Computed values

DFT-r2SCAN gives K<sub>2</sub>Tl<sub>2</sub>CdF<sub>6</sub> (potassium thallium cadmium fluoride) (C2/m) a nearest neighbours (Cd–F) of 2.24 Å, a nearest neighbours (K–F) of 2.61 Å and a nearest neighbours (Tl–F) of 2.65 Å.
r2SCAN+rVV10 predicts that Fr<sub>2</sub>RbYCl<sub>6</sub> (francium rubidium yttrium chloride) (Fm-3m) has a nearest neighbours (Y–Cl) of 2.62 Å, a nearest neighbours (Rb–Cl) of 3.05 Å and a nearest neighbours (Fr–Cl) of 4.01 Å.
DFT-r2SCAN predicts that LiAgCl<sub>2</sub> (lithium silver chloride) (P-4m2) has a nearest neighbours (Li–Cl) of 2.37 Å and a nearest neighbours (Ag–Cl) of 2.59 Å.
DFT-r2SCAN predicts that Cu<sub>3</sub>ZnGe (copper zinc germanide) (P-1) has a nearest neighbours (Cu–Ge) of 2.46 Å and a nearest neighbours (Cu–Zn) of 2.50 Å.
r2SCAN+rVV10 gives cubic Na<sub>3</sub>Sb (Fm-3m) a nearest neighbours (Na–Na) of 3.22 Å and a nearest neighbours (Na–Sb) of 3.22 Å.
DFT-r2SCAN gives Cl1 H4 K5 (R-3m) a nearest neighbours (K–H) of 2.87 Å and a nearest neighbours (K–Cl) of 3.07 Å.
DFT-r2SCAN predicts that ordered Sc<sub>2</sub>AsSe<sub>0.5</sub>S<sub>0.5</sub> (P2/m) has a nearest neighbours (Sc–As) of 2.66 Å, a nearest neighbours (Sc–S) of 2.71 Å and a nearest neighbours (Sc–Se) of 2.75 Å.
DFT-r2SCAN predicts that BaLaRu<sub>2</sub>Ge<sub>2</sub> (barium lanthanum ruthenium germanide) (P4mm) has a nearest neighbours (Ru–Ge) of 2.50 Å, a nearest neighbours (La–Ru) of 3.00 Å and a nearest neighbours (Ba–Ge) of 3.39 Å.
DFT-r2SCAN gives Y4CNS2 (P2/m) a nearest neighbours (Y–C) of 2.49 Å, a nearest neighbours (Y–N) of 2.50 Å and a nearest neighbours (Y–S) of 2.78 Å.
DFT-r2SCAN predicts that intermetallic Y<sub>4</sub>ZnSn<sub>3</sub> (Pmm2) has a nearest neighbours (Zn–Sn) of 2.78 Å, a nearest neighbours (Sn–Sn) of 2.99 Å, a nearest neighbours (Y–Sn) of 3.09 Å and a nearest neighbours (Y–Zn) of 3.11 Å.
DFT-r2SCAN gives YMgPdCu (F-43m) a nearest neighbours (Mg–Pd) of 2.89 Å, a nearest neighbours (Y–Cu) of 2.89 Å and a nearest neighbours (Y–Pd) of 2.89 Å.
DFT-r2SCAN predicts that intermetallic CrCoIr<sub>2</sub> (Amm2) has a nearest neighbours (Co–Ir) of 2.59 Å and a nearest neighbours (Cr–Ir) of 2.60 Å.